Compound  Space group  Case  Theory  Result
Ir<sub>6</sub>La<sub>12</sub>Sn  #204  Sn-119 Mossbauer data  r2SCAN  isomer shift against CaSnO3 or SnO2 (Sn) 1.90 mm/s; quadrupole splitting (Sn) 0.00 mm/s
Al<sub>3</sub>Ca<sub>2</sub>Pt<sub>4</sub>Sn  #115  Sn-119 Mossbauer data  r2SCAN  isomer shift against CaSnO3 or SnO2 (Sn) 1.54 mm/s; quadrupole splitting (Sn) 0.27 mm/s; field gradient Vzz (Sn) -3.26 ×10²¹ V/m²; field gradient's asymmetry (Sn) 0.00
CRuSnY<sub>2</sub>  #123  Sn-119 Mossbauer data  r2SCAN  isomer shift against CaSnO3 or SnO2 (Sn) 2.02 mm/s; quadrupole splitting (Sn) 1.25 mm/s; field gradient Vzz (Sn) -15.1 ×10²¹ V/m²; field gradient's asymmetry (Sn) 0.00
Cr<sub>2</sub>MgSe<sub>6</sub>Sn  #146  Sn-119 Mossbauer data  r2SCAN  isomer shift against CaSnO3 or SnO2 (Sn) 1.58 mm/s; quadrupole splitting (Sn) -0.19 mm/s; field gradient Vzz (Sn) 2.30 ×10²¹ V/m²; field gradient's asymmetry (Sn) 0.00
CaSnF6  Fm-3m  119Sn Mössbauer spectrum  r2SCAN  isomer shift against CaSnO3 or SnO2 (Sn) -0.40 mm/s; quadrupole splitting (Sn) 0.00 mm/s
Sn(OH)Cl<sub>3</sub>·3H<sub>2</sub>O  #14  Sn-119 Mossbauer data  r²SCAN+rVV10  isomer shift against CaSnO3 or SnO2 (Sn) 0.34 mm/s; quadrupole splitting (Sn) -0.39 mm/s; field gradient Vzz (Sn) 4.26 ×10²¹ V/m²; field gradient's asymmetry (Sn) 0.85
MgIn2Sn  P4mm  119Sn Mössbauer spectrum  r2SCAN  isomer shift against CaSnO3 or SnO2 (Sn) 2.66 mm/s; quadrupole splitting (Sn) 0.31 mm/s; field gradient Vzz (Sn) -3.70 ×10²¹ V/m²; field gradient's asymmetry (Sn) 0.00
AsLa<sub>2</sub>Sn  #63  Sn-119 Mossbauer data  r²SCAN+rVV10  isomer shift against CaSnO3 or SnO2 (Sn) 1.99 mm/s; quadrupole splitting (Sn) 1.63 mm/s; field gradient Vzz (Sn) -19.6 ×10²¹ V/m²; field gradient's asymmetry (Sn) 0.01
tetragonal Heusler FeRh<sub>2</sub>Sn  -  Sn-119 Mossbauer data  r2SCAN  isomer shift against CaSnO3 or SnO2 (Sn) 1.27 mm/s; quadrupole splitting (Sn) 0.23 mm/s; field gradient Vzz (Sn) -2.82 ×10²¹ V/m²; field gradient's asymmetry (Sn) 0.00
full-Heusler LuNi<sub>2</sub>Sn  -  Sn-119 Mossbauer data  r2SCAN  isomer shift against CaSnO3 or SnO2 (Sn) 1.34 mm/s; quadrupole splitting (Sn) 0.00 mm/s
MgZnSnF6  P312  119Sn Mössbauer spectrum  r2SCAN  isomer shift against CaSnO3 or SnO2 (Sn) 4.63 mm/s; quadrupole splitting (Sn) 0.15 mm/s; field gradient Vzz (Sn) -1.83 ×10²¹ V/m²; field gradient's asymmetry (Sn) 0.00
LaRhSn  #12  Sn-119 Mossbauer data  r2SCAN  isomer shift against CaSnO3 or SnO2 (Sn) 1.81 mm/s; quadrupole splitting (Sn) 1.45 mm/s; field gradient Vzz (Sn) -16.0 ×10²¹ V/m²; field gradient's asymmetry (Sn) 0.75